Computed values

According to HSE06, AlCu₄Ga₃O₈ (space group P3̄m1) has a calculated max. energy gap near EF of 2.604 eV and a calculated occupied-unoccupied gap of 2.604 eV.
According to HSE06, Ge incorporated on the Ta sublattice in Ba₃NaO₆Ta (space group R3̄c) (1 in 4) has a calculated max. energy gap near EF of 4.451 eV, a calculated occupied-unoccupied gap of 0.000 eV, a total spin moment per cell of 1 Bohr magnetons and a largest atomic spin magnetic moment of 0.154 Bohr magnetons.